First-principles data

Calculations on vacancy-compensated Si-doped AlN in the layered hexagonal phase, kept flat, with 6.25% Si and 2.08% vacancies per cation site (clamped to the wurtzite phase's (0001) plane at +2% biaxial strain, one quasi-random Al44Si3N48 cell) with LDA (remark: not checked against measurements) yield an energy above the wurtzite film of 238.3 meV per formula unit. With r2SCAN+rVV10, we obtain for AlN in the flat-layer P6_3/mmc-type hexagonal structure (planarity imposed), with Ca on 8.33% and Zr on 8.33% of cation sites (clamped to the wurtzite phase's (0001) plane at 0% biaxial strain, one quasi-random Al40Ca4Zr4N48 cell) (remark: not checked against measurements) an energy above the wurtzite film of 362.5 meV per formula unit. With GGA-PBEsol, we obtain for AlN in the flat-layer P6_3/mmc-type hexagonal structure (planarity imposed), with Ca on 16.7% and Si on 16.7% of cation sites (clamped to the wurtzite phase's (0001) plane at +1% biaxial strain, one quasi-random Al32Ca8Si8N48 cell) (remark: not checked against measurements) an energy above the wurtzite film of 377.7 meV per formula unit. Calculations on layered hexagonal (held flat) GaN with Zn on 8.33% of the cation sites and Zr on 8.33% of the cation sites (clamped to the wurtzite phase's (0001) plane at +2% biaxial strain, one quasi-random Ga40Zn4Zr4N48 cell) with HSE06 on r2SCAN+rVV10 geometries (remark: not checked against measurements) yield an energy above the wurtzite film of 362.6 meV per formula unit. Calculations on Ca-substituted ZnO in the layered hexagonal phase, kept flat, with Ca at 8.33% cation-site occupancy (clamped to the wurtzite phase's (0001) plane at -2% biaxial strain, one quasi-random Zn44Ca4O48 cell) with r2SCAN+rVV10 (remark: not checked against measurements) yield an energy above the wurtzite film of 315.5 meV per formula unit. Calculations on layered hexagonal (held flat) GaN with Zn on 8.33% of the cation sites and Hf on 8.33% of the cation sites (clamped to the wurtzite phase's (0001) plane at +2% biaxial strain, one quasi-random Ga40Zn4Hf4N48 cell) with HSE06 on r2SCAN+rVV10 geometries (remark: not checked against measurements) yield an energy above the wurtzite film of 368.2 meV per formula unit. With r²SCAN, we obtain for layered hexagonal AlN (held flat) where O fills 6.25% of the anion sites and compensating vacancies fill 2.08% of the cation sites (clamped to the wurtzite phase's (0001) plane at +3% biaxial strain, Al47N45O3 cell) (remark: not checked against measurements) an energy above the wurtzite film of 202.5 meV per formula unit.